Simulation summary

| formula | symmetry | case | method | remark | vacuum work function [eV] |
|---|---|---|---|---|---|
| RhNiAs | P4/nmm | (001) facet, thickness t = 12.2 Å | DFT-PBEsol | - | 4.43 |
| rhodium metal | - | (111) slab, thickness ≈ 11 Å | DFT (LDA) | - | 5.57 |
| Li2CdSnGe2 | R3m | (11-20) facet, thickness t = 8.9 Å | DFT-PBE | - | 3.93 |
| Mg2SnSiN4 | I-4 | (100) facet, thickness t = 7.1 Å | DFT-PBEsol | - | 5.42 |
| FeNi3B2 | Fmm2 | (110) surface, 5.4 Å film | DFT (LDA) | not the ground state | 4.82 |
| ordered ZrS1.5Te0.5 | - | nanosheet | DFT-PBE | doubtful | 5.01 |
| RhCuAl2 | P4/mmm | (110) facet, thickness t = 4.2 Å | RPBE | - | 4.49 |
| LiFeP | P4/nmm | (100) facet, thickness t = 5.5 Å | DFT-PBEsol | doubtful | 4.33 |
| Li6AgZn | R-3m | (10-10) facet, thickness t = 6.5 Å | DFT-PBEsol | - | 2.90 |
| VO2 | - | (100) film, about 11 Å thick | WC | - | 5.73 |
| Fe3Co | Cmmm | (010) facet, thickness t = 7.9 Å | DFT-PBEsol | - | 4.99 |
| alpha-TiCl3 | R-3 | sheet, 1 layer | optB88-vdW | - | 5.30 |
| RuNiGe4 | R-3m | (11-20) surface, 8.1 Å film | DFT-PBEsol | - | 4.62 |
| PbLi2Sn | Fm-3m | (110) facet, thickness t = 5.0 Å | WC | - | 3.25 |
| BiSb3SeTe5 | Cm | (010) facet, thickness t = 6.4 Å | HSE06+D3(BJ)-ATM | - | 4.69 |
| Co2GaAl2 | P3m1 | (11-20) facet, thickness t = 8.0 Å | DFT-PBE | - | 4.56 |